{"compound": "Y₂Au₂Zn₂Hg", "space_group": "C2/m", "method": "hybrid DFT (HSE06)", "E_f [eV/atom]": -0.6}
{"compound": "GaAl₃PAs₃", "space_group": "Pmm2", "system": "neutral Vac_As defect (next to 4 Al), 32-atom simulation cell", "method": "TASK", "total spin moment ms of the cell [μB]": 0.988, "largest local magnetic moment (spin contribution) [μB]": 0.118}
{"compound": "Ta₂Ni₅", "space_group": "Ibam", "method": "DFT (PBEsol)", "remark": "without LO-TO splitting", "highest Γ-point phonon frequency [1/cm]": 302}
{"compound": "TiPt₂S₂Se₄", "space_group": "P3̄m1", "system": "neutral Ti_Pt defect, 36-atom simulation cell", "method": "r2SCAN+D3(BJ)", "average outward movement of the atoms coordinating the defect site [Å]": 0.070, "maximum host-atom displacement [Å]": 0.092}
{"compound": "Rh₄Ni₃Ge(1 0 0) surface", "space_group": "I4/mmm", "system": "7.6 Å thin film", "method": "vdW-DF-C09", "net magnetization [Bohr magnetons per atom]": 0.2}
{"compound": "Cu₂ZnGeTe₄", "space_group": "I4̄", "system": "Hf_Cu defect (site 2 of 2), 1 out of 8", "method": "r2SCAN+SOC", "remark": "doubtful: it includes the strain energy of another functional's geometry", "substitution energy [eV]": 0.3}
{"compound": "TaNb₆In", "space_group": "Pm3̄", "system": "neutral Nᵢ defect, 32-atom simulation cell", "method": "r2SCAN+D3(BJ)-ATM", "density of electronic states g(E) within roughly 0.4 eV on either side of the Fermi level [states/eV per atom]": 0.825}
{"compound": "Zr₂TaRh", "space_group": "P4/mmm", "method": "DFT (r2SCAN)", "E_f [eV/atom]": -0.4}
{"compound": "WNi₂(1 1 0) surface", "space_group": "Immm", "system": "4.2 Å thin film", "method": "DFT (PBEsol)", "specific surface energy [J m-2]": 2.6}
{"compound": "CdCo₂F₆(101̄1) surface", "space_group": "P3̄1m", "system": "13.2 Å thin film", "method": "DFT (PBEsol)", "specific surface energy [J m-2]": 0.4}
{"compound": "HfZr₂CrN₄", "space_group": "I4̄m2", "system": "neutral Zr_Hf defect, pure-element reservoirs, 32-atom supercell", "method": "DFT (r2SCAN)", "formation energy E_f [eV]": 0.0}
{"compound": "ZnMoF₆", "space_group": "C2/m", "system": "free-standing 2D crystal, 2-layer slab", "method": "HLE17", "largest local magnetic moment (spin contribution) [μB]": 1.797}
{"compound": "MoMnAs", "space_group": "F4̄3m", "method": "r2SCAN+rVV10", "theoretical energy gap [eV]": 0.0}
{"compound": "SrTiSn₃(112̄0) surface", "space_group": "P6₃/mmc", "system": "6.9 Å thin film", "method": "DFT (PBEsol)", "density of electronic states g(E) within roughly 0.2 eV on either side of the Fermi level [states/eV per atom]": 1.033}
{"compound": "SrLaIn", "space_group": "P63/mmc", "method": "PET-MAD-S 1.6 (machine-learned potential)", "B0 [GPa]": 35}
{"compound": "K2ZnTe2", "space_group": "C2/c", "system": "neutral Te vacancy, 30-atom cell, from the pure elements", "method": "SevenNet-l3i5 (machine-learned potential)", "formation energy E_f [eV]": 2.2}
{"compound": "NaLiV₂Se₃S", "space_group": "C2/m", "method": "HSE12", "theoretical energy gap [eV]": 0.7}
{"compound": "Sb₄STe₅", "system": "neutral Vac_Sb defect (site 3 of 4) in a sheet, 20-atom simulation cell", "method": "hybrid DFT (HSE06)", "remark": "doubtful: the moment doesn't fit the electron count, so bands are partly filled on this k-mesh", "theoretical largest eigenvalue gap in the neighborhood of the Fermi level [eV]": 0.759, "theoretical E_gap (HOMO-LUMO) [eV]": 0.000, "total spin moment ms of the cell [μB]": 1.5, "largest local magnetic moment (spin contribution) [μB]": 0.308}
{"compound": "zinc-blende CdSe", "system": "Pb_Cd defect, 1 out of 16", "method": "DFT (LDA)", "remark": "doubtful: it includes the strain energy of another functional's geometry", "substitution energy [eV]": 0.9}
{"compound": "MgCdPt₃Si", "space_group": "R3m", "method": "N12", "theoretical energy gap [eV]": 0.0}
{"compound": "SrPtIn(0 0 1) surface", "space_group": "P2₁3", "system": "3.5 Å thin film", "method": "hybrid DFT (HSE06)", "density of electronic states g(E) within roughly 0.2 eV on either side of the Fermi level [states/eV per atom]": 0.793}
{"compound": "Pt₂Cu₁₃(0 0 1) surface", "space_group": "P1̄", "system": "10.9 Å thin film", "method": "hybrid DFT (HSE06)", "density of electronic states g(E) within roughly 0.2 eV on either side of the Fermi level [states/eV per atom]": 0.237}
{"compound": "Zn₇Ga₃", "space_group": "P1̄", "system": "neutral Vac_Zn defect (site 3 of 4), 30-atom simulation cell", "method": "vdW-DF-cx", "density of electronic states g(E) within roughly 0.4 eV on either side of the Fermi level [states/eV per atom]": 0.270}
{"compound": "TaNbCo", "space_group": "Fmmm", "method": "DFT (PBEsol)", "lowest zone-centre optic mode frequency (negative when imaginary) [1/cm]": 111.3}